Calculated properties

| crystal | symmetry | case | functional | remark | result |
|---|---|---|---|---|---|
| CH2NCH2 adsorbed on Pt(111) | - | - | rev-vdW-DF2 | - | shortest C-Pt distance (adsorbate C, surface Pt) 2.12 Å; shortest N-Pt distance (adsorbate N, surface Pt) 2.10 Å; C–H bond length in the adsorbate 1.10 Å; C–N bond length in the adsorbate 1.40 Å |
| interstitial H near the SiO2/Si(001) interface | - | site in a-SiO2 at 2.7 Å from interface no. 1, bound to 1 O in the +1 state and to 1 Si in the -1 state | HISS | one site in one model; one charge is only metastable; its depth differs with its charge; the same calculation in HSE06 missed its lab check | ε(+1/0) − E_VBM, Si 1.59 eV |
| oxygen-vacancy–hydrogen complex near the interface of an amorphous Al2O3 film on amorphous SiO2 | - | within non-crystalline Al2O3, 0.5 Å from interface no. 2 | DFT-r2SCAN | one site in one model; the passivant doesn't stay bonded at the defect; its depth differs with its charge; this method missed its lab check | O–H bond length in charge state +3 0.986 Å; harmonic ν(O-H) at charge state +3 3398 cm^-1; anharmonic O-H stretch vibration wavenumber, q = +3 3158 cm^-1; harmonic O-D stretch wavenumber at charge state +3 2473 cm^-1; anharmonic O-D stretch wavenumber at charge state +3 2347 cm^-1 |
| tin(IV) oxide | No. 136 | rutile type, shear system (001)[010], other stress components held at zero | RPBE | the same calculation in r2SCAN missed its lab check | τ_ideal (true shear stress, first peak) 21.8 GPa |